Calculated properties

Sn3PbSe4 (Pm-3m), In substituting for Sn, 1 in 12 | PET-OMat-S (machine-learned potential) | energy of substitution 0.04 eV
ordered Si0.5Ge0.5 (I-4m2), point defect Ga_Si (next to 2 Ge and 2 Si), 1 out of 15 | DFT-PBEsol | energy of substitution 0.39 eV
S2Se2SnZr (P3m1), point defect N_S (next to 3 Sn), 1 out of 8 | PET-OMat-S+D3(BJ) (machine-learned potential) | energy of substitution 2.78 eV
rocksalt NZr, point defect Nb_Zr, 1 out of 16 | MACE-MPA-0 (machine-learned potential) | energy of substitution 1.48 eV
Li3LaCSe (Cm), P substituting for Se, 1 in 4 | DFT-PBE | energy of substitution 1.76 eV
GaInSSe (Cm), point defect Sb_S, 1 out of 9 | PBE+D3(BJ) (remark: doubtful) | energy of substitution 2.14 eV
NbS3TeW (P3m1), point defect Ta_Nb, 1 out of 4 | rev-vdW-DF2 (remark: doubtful: it includes the strain energy of another functional's geometry) | energy of substitution 0.09 eV
rocksalt PY (Fm-3m), point defect La_Y, 1 out of 16 | PET-OMat-S (machine-learned potential) | energy of substitution 0.34 eV
rutile-type IrO2, point defect F_O, 1 out of 16 | DFT-PBE | energy of substitution 0.35 eV
ordered CoGe0.25Si0.75 (R3), point defect Ga_Ge, 1 out of 4 | DFT-PBE (remark: doubtful: it includes the strain energy of another functional's geometry) | energy of substitution -0.18 eV
ordered W0.5Mo0.5Al5 (P312), point defect Fe_Al (site 5 of 5), 1 out of 40 | DFT-PBE (remark: doubtful) | energy of substitution 0.62 eV
In4NPAs2 (P1), O substituting for N, 1 in 4 | DFT (LDA) (remark: doubtful: it includes the strain energy of another functional's geometry) | energy of substitution -2.29 eV
Ge2Sb4SeTe7 (P1), Cd substituting for Sb (site 3 of 4), 1 in 8 | SevenNet-l3i5 (machine-learned potential) (remark: doubtful: it includes the strain energy of another functional's geometry) | energy of substitution -0.36 eV
SSeW, point defect P_Se in a sheet, 1 out of 12 | DFT-PBEsol (remark: doubtful) | energy of substitution 1.38 eV
CSi3 (P3m1), point defect N_C, 1 out of 9 | MACE-MPA-0 (machine-learned potential) | energy of substitution -0.61 eV
NiS (R-3m), point defect Cu_Ni, 1 out of 14 | DFT-PBE | energy of substitution 0.10 eV